Calculated properties

Co3Zn [R-3m, rhombohedral], (10-10) surface, thickness t = 4.3 Å by PET-OMat-S (machine-learned potential) -> surface energy γ 1.88 J/m^2
Ti2VCN2 [I4/mmm, tetragonal], (001) surface, thickness t = 12.7 Å by HISS (remark: doubtful: it includes the strain energy of another functional's geometry) -> surface energy γ 1.09 J/m^2
Ti2Cr2C3N [R-3m, rhombohedral], (11-20) surface, thickness t = 5.9 Å by HISS (remark: doubtful: it includes the strain energy of another functional's geometry) -> surface energy γ 2.66 J/m^2
RhNbO4 [P2/c], (001) surface, 10.2 Å film by vdW-DF-cx (remark: doubtful: it includes the strain energy of another functional's geometry) -> surface energy γ 1.79 J/m^2
ordered InP0.6Sb0.4 [C2, monoclinic], (100) surface, thickness t = 9.7 Å by DFT (LDA) (remark: doubtful: it includes the strain energy of another functional's geometry) -> surface energy γ 0.83 J/m^2
ScTa2Ga4 [I4/mmm], (101) surface, 8.4 Å film by DFT-PBEsol -> surface energy γ 1.78 J/m^2
Rb2Cu2ZrS4 [C2/m, monoclinic], (010) surface, thickness t = 3.8 Å by DFT (LDA) (remark: doubtful: it includes the strain energy of another functional's geometry) -> surface energy γ 0.39 J/m^2
Hf3N4 [C2/m], (001) surface, 16.2 Å film by DFT-PBEsol -> surface energy γ 1.42 J/m^2
InAu2Sb [P-6m2], (11-20) surface, 6.5 Å film by DFT-r2SCAN -> surface energy γ 0.69 J/m^2
La3AuGa3Ge2 [P-62m, hexagonal], (10-10) surface, thickness t = 12.6 Å by HISS (remark: doubtful: it includes the strain energy of another functional's geometry) -> surface energy γ 0.78 J/m^2
LiAuH2 [R-3m, rhombohedral], (11-20) surface, thickness t = 14.1 Å by DFT-PBEsol -> surface energy γ 0.44 J/m^2
Ba2InO4 [I4/mmm, tetragonal], (001) surface, thickness t = 13.1 Å by SevenNet-l3i5 (machine-learned potential) -> surface energy γ 0.38 J/m^2
Ag5Cu [P4/mmm], (110) surface, 4.0 Å film by DFT-HSE06 (remark: doubtful: it includes the strain energy of another functional's geometry) -> surface energy γ 0.91 J/m^2
Cr3CN [Cmcm], (110) surface, 7.9 Å film by DFT-HSE06 (remark: doubtful: it includes the strain energy of another functional's geometry) -> surface energy γ 2.64 J/m^2
Au3In4Sb2 [Immm, orthorhombic], (010) surface, thickness t = 9.4 Å by DFT-PBEsol -> surface energy γ 0.54 J/m^2
Y2C electride [R-3m], (11-20) surface, 7.1 Å film by DFT-r2SCAN -> surface energy γ 1.34 J/m^2
CaZrIr2 [P4/mmm, tetragonal], (110) surface, thickness t = 9.1 Å by r2SCAN+SOC -> surface energy γ 1.69 J/m^2
PdSn [P63/mmc, hexagonal], (11-20) surface, thickness t = 6.1 Å by r2SCAN+SOC (remark: doubtful: it includes the strain energy of another functional's geometry) -> surface energy γ 1.02 J/m^2
CuPd6AuSn4 [P-3m1, trigonal], (10-10) surface, thickness t = 7.8 Å by MACE-MPA-0 (machine-learned potential) -> surface energy γ 0.81 J/m^2
NbRu3 [P63/mmc, hexagonal], (0001) surface, thickness t = 4.3 Å by rVV10 (remark: doubtful: it includes the strain energy of another functional's geometry) -> surface energy γ 2.40 J/m^2
In3Se2S2 [C2/m, monoclinic], (010) surface, thickness t = 5.8 Å by PET-OMat-S (machine-learned potential) -> surface energy γ 0.35 J/m^2
BaIr4Si4 [I4/m, tetragonal], (001) surface, thickness t = 6.1 Å by SevenNet-l3i5 (machine-learned potential) -> surface energy γ 1.27 J/m^2
BaIrSnGe [P4/nmm, tetragonal], (100) surface, thickness t = 6.3 Å by PET-MAD-S 1.6 (machine-learned potential) -> surface energy γ 0.82 J/m^2
Ni8N [Fm-3m, cubic], (111) surface, thickness t = 16.4 Å by DFT-PBEsol -> surface energy γ 2.25 J/m^2